crystal	symmetry	theory	splitting of the top two valence bands [eV]
BaCrThN4 (barium chromium thorium nitride)	P21/m	DFT-r2SCAN	0.00